{"formula": "Sr4PtPd5P6", "sg": "Immm, No. 71", "case": "Sr(i)^{0}, 32-atom cell", "xc": "r2SCAN", "DOS near EF (about ±0.4 eV) [states/eV per atom]": 0.314}
{"formula": "Sc2RhZn", "sg": "Fm-3m", "case": "(110) surface, 9.2 Å film", "xc": "optB86b-vdW", "calculated E_gap [eV]": 0.00}
{"formula": "Ta2TiSiC4", "sg": "P3m1, No. 156", "case": "Bi(Ta) (site 1 of 2), 1 in 8", "xc": "AM05", "remark": "doubtful: it includes the strain energy of another functional's geometry", "substitution energy E_sub [eV]": 4.20}
{"formula": "CuBS2", "sg": "I-42d, No. 122", "case": "As(Cu), 1 in 10", "xc": "MACE-MPA-0 (machine-learned potential)", "substitution energy E_sub [eV]": 2.69}
{"formula": "CaMgTi2O6", "sg": "R3, No. 146", "case": "Vac(O)^{0} (4-fold site), 40-atom cell", "xc": "HSE06", "average outward displacement of the defect's nearest neighbors [Å]": 0.015, "largest host-atom relaxation distance [Å]": 0.147}
{"formula": "double perovskite K2LiAlH6", "case": "Ba(K), 1 in 8", "xc": "PBEsol", "remark": "doubtful", "substitution energy E_sub [eV]": -0.06}
{"formula": "NpPd3", "sg": "P63/mmc, No. 194", "case": "(0001) surface plane, 7.1 Å film", "xc": "r2SCAN+SOC", "magnetic moment [μB per atom]": 0.89}
{"formula": "Nb2MoGa2", "sg": "P4/mbm, No. 127", "case": "(101) surface plane, 6.2 Å film", "xc": "HISS", "calculated E_gap [eV]": 0.00}
{"formula": "Ta4Mo3Ir", "sg": "Pmmm", "case": "neutral Ta vacancy (next to 2 Ir and 6 Mo), 32-atom cell", "xc": "HSE06", "DOS near EF (about ±0.4 eV) [states/eV per atom]": 0.494}
{"formula": "SnGe2", "sg": "Imma", "case": "(110) surface, 4.0 Å film, hydrogen-capped", "xc": "r2SCAN", "excess energy per unit surface area vs. the bulk and free H2 molecules [J/m2]": 0.384}
{"formula": "Y4Ru3Ni", "sg": "I4/mmm", "case": "(100) surface, 11.9 Å film", "xc": "HSE06", "calculated E_gap [eV]": 0.00}
{"formula": "Fe9Mo3Co2", "sg": "Amm2, No. 38", "xc": "r2SCAN", "remark": "doubtful", "average volume per atom [Å³ per atom]": 12.4}